DFT results

| formula | system | theory | remark | initial-state O 1s binding-energy shift (relative to its element's mean in the defect-free film) [eV] | initial-state O 1s binding-energy shift (relative to the same atom without the defect) [eV] |
|---|---|---|---|---|---|
| amorphous InGaZnO4 generated with a cooling rate of 3 K/ps | O atom (bonded to 1 In and 2 Ga; to 1 In, 2 Ga and 1 Zn without the defect; 3.81 Å from the defect) at interstitial H (charge -1; as a hydroxyl; nearest metals Ga at 2.4 Å, Ga at 2.4 Å, Zn at 2.5 Å, In at 3.1 Å and In at 3.2 Å) | r²SCAN | not checked against measurements; a learned potential made the glass; metals trap two of the electrons, and in HSE06 such forms are almost never as stable as charge +1; includes a lasting rearrangement of the glass; without the cell's charged background, about 0.2 eV higher per unit of positive charge; with the core hole its sign may differ | 0.52 | 0.40 |